* a free-standing (101) film of 6 cation layers cut from tetragonal (P42/nmc) HfO2, indexed on a 3.6 × 3.6 × 5.2 Å cell, with 2 H2O taken up on each face, doped with 1 Si for Hf per 45 Å² cell, dopants in the middle layers: one-shot HSE06 on r²SCAN+rVV10 orbitals and geometries (remark: not checked against measurements) Si solution energy E_sol (α-cristobalite as source, monoclinic HfO2 as by-product) 1.144 eV per Si
* t-ZrO2 (101) slab in vacuum (P42/nmc, 6 cation layers), indexed on a 3.6 × 3.6 × 5.2 Å cell, with 2 H2O taken up on each face, doped with 1 Si for Zr per 45 Å² cell, dopants in the second cation layer: r²SCAN on r²SCAN+rVV10 geometries (remark: not checked against measurements) Si solution energy E_sol (α-cristobalite as source, monoclinic ZrO2 as by-product) 0.723 eV per Si